CH3N(C)CH adsorbed on W(110) by rev-vdW-DF2 → minimum adsorbate–surface C–W distance 2.08 Å, minimum adsorbate–surface N–W distance 2.22 Å, longest carbon-nitrogen bond length in the adsorbate 1.47 Å, r(C–H) within the adsorbate 1.10 Å